## Mo2TeSe3, sheet
revPBE results
remark: doubtful: it includes the strain energy of another functional's geometry
enthalpy of mixing from the two-dimensional end members MoTe2 and MoSe2 of the same structure type: -21.66 meV per atom